DFT results

Nb2CuAl3 (space group P63/mmc) was studied in DFT-r2SCAN, where its volume equals 15.1 Å³/atom.